Computed values

[r²SCAN] La2NiPt3P4 in P-4m2: imaginary part of the interband dielectric function at 3 eV = 12, imaginary part of the interband dielectric function at 5 eV = 9.9
[r²SCAN] PtAuZn in Amm2: imaginary part of the interband dielectric function at 3 eV = 12, imaginary part of the interband dielectric function at 5 eV = 6.7